First-principles data

Calculations on Ni3Co3NdGe4 (space group P-6m2, No. 187) (no spin) with r2SCAN yield an E_form of -0.33 eV/atom.
With r2SCAN, we obtain for La2Re2Si2C (space group C2/m) an E_form of -0.61 eV/atom.
Calculations on ErNaGeO4 (space group Pnma, No. 62) with HSE06 yield an E_form of -2.58 eV/atom.
With r2SCAN+rVV10, we obtain for KZnAs (space group P4/nmm) an E_form of -0.56 eV/atom.
Calculations on GaAgTi4C2 (space group P-6m2, No. 187) with r2SCAN yield an E_form of -0.69 eV/atom.
Calculations on MgSb4Te7 (space group P-3m1, No. 164) with vdW-DF3-opt2 yield an E_form of -0.23 eV/atom.
Calculations on Al8Pd6Mg (space group R-3, No. 148) with r2SCAN yield an E_form of -0.78 eV/atom.
With HSE06, we obtain for tavorite-type lithium vanadium fluorophosphate an E_form of -2.72 eV/atom.
Calculations on Al5Pt2Ba (space group Immm, No. 71) with r2SCAN yield an E_form of -0.87 eV/atom.
With r2SCAN+rVV10, we obtain for FeSbS (space group P21/c, No. 14) an E_form of -0.29 eV/atom.
Calculations on Cr3Al24Ca16TeO64 (space group I-4, No. 82) with r2SCAN yield an E_form of -3.09 eV/atom.
With r2SCAN+rVV10, we obtain for lithium fluorosulfonate (space group C2/m, No. 12) an E_form of -1.96 eV/atom.
With r2SCAN, we obtain for CdAg2SiO4 (space group P1, No. 1) (no spin) an E_form of -1.48 eV/atom.
With r2SCAN, we obtain for W2B3 (space group Imm2) an E_form of -0.30 eV/atom.
Calculations on Ti4SiN3 (space group P63/mmc) with r2SCAN yield an E_form of -1.62 eV/atom.
Calculations on Bi4NiY2 (space group P-4m2, No. 115) with r2SCAN+rVV10 yield an E_form of -0.63 eV/atom.
With r2SCAN, we obtain for A15 niobium (no spin) an E_form of 0.10 eV/atom.
Calculations on ZnIrZr (space group Cmcm, No. 63) with r2SCAN yield an E_form of -0.81 eV/atom.
With r2SCAN+rVV10, we obtain for Na2ZnBr4 (space group Pnma) an E_form of -1.46 eV/atom.
Calculations on CaFe3O5 (space group Cmcm) with r2SCAN yield an E_form of -1.99 eV/atom.
With r2SCAN, we obtain for ordered Mg0.5Hg0.5SiAs2 (space group I-4, No. 82) an E_form of -0.24 eV/atom.
Calculations on OsTi15S32 (space group C2/m, No. 12) with r2SCANh yield an E_form of -1.43 eV/atom.
With r2SCAN, we obtain for fcc indium an E_form of 0.00 eV/atom.
With r2SCAN, we obtain for Al3Ru4Ti (space group Im-3m, No. 229) an E_form of -0.78 eV/atom.
Calculations on Bi2Ge2S5 (space group P-3m1, No. 164) with r2SCAN+rVV10 yield an E_form of -0.30 eV/atom.
With r2SCAN, we obtain for ytterbium titanate (space group Fd-3m, No. 227) an E_form of -3.44 eV/atom.
Calculations on rhodium (no spin) with r2SCAN yield an E_form of 0.00 eV/atom.
With LDA, we obtain for calcium tetraboride (space group P4/mbm, No. 127) an E_form of -0.43 eV/atom.
With r2SCAN+U, we obtain for K2Fe2O7B2 (space group P321, No. 150) an E_form of -2.20 eV/atom.
With r2SCAN+U, we obtain for Mn3TeO8 (space group P1, No. 1) an E_form of -1.68 eV/atom.
With r2SCAN, we obtain for YPd6Cd5 (space group P2/m) an E_form of -0.54 eV/atom.
Calculations on ordered CdSe0.5S0.5 (space group Pna21, No. 33) with r2SCAN+rVV10 yield an E_form of -0.76 eV/atom.